Computed values

amorphous SiO2 with 4.1 OH per nm², reaction O-H* + HfI4 → O-HfI3* + HI at a full inhibitor layer of bis(dimethylamino)dimethylsilane (bound by SiMe2(NMe2)2 + H* → SiC4H12N* + C2H7N; 2.1 per nm²), 1.45 nm² cell, gas at 10 Pa
functional: transition-state theory on r2SCAN+rVV10
remark: not checked against measurements; one patch of a glass that a learned potential made; the slab has a lower form; with estimated vibrations
Arrhenius activation energy referenced to the adsorbed state at 250 °C: 0.59 eV
log10 of the pre-exponential factor for the reaction from the adsorbed state in s⁻¹ at 250 °C: 13.1
log10 of the first-order rate constant for reaction of the adsorbed species, in s⁻¹, at 250 °C: 7.4
base-10 logarithm of the reverse rate coefficient in s⁻¹ at 250 °C: 10.7
log10 of the fraction of impinging molecules that react at 250 °C: -4.8

a-Si₃N₄ with 4.3 NH₂/nm² and 4.3 NH/nm², reaction N-H* + Hf(NMe2)4 → N-Hf(NMe2)3* + HNMe2 (Hf(NMe2)4 = tetrakis(dimethylamido)hafnium) at a full inhibitor layer of butylamine (bound by BuNH2 → C4H11N*; 1.7 per nm²), less one molecule per cell,, surface cell area 1.16 nm², p = 10 Pa
functional: transition-state theory on HSE06-D3(BJ)//r2SCAN+rVV10
remark: not checked against measurements; its edge-sharing tetrahedra may be unusually reactive; one patch of a glass that a learned potential made; the slab has a lower form; with estimated vibrations
Arrhenius activation energy referenced to the adsorbed state at 250 °C: 0.37 eV
log10 of the first-order rate constant for reaction of the adsorbed species, in s⁻¹, at 250 °C: 9.5
log10 of the fraction of impinging molecules that react at 250 °C: -0.3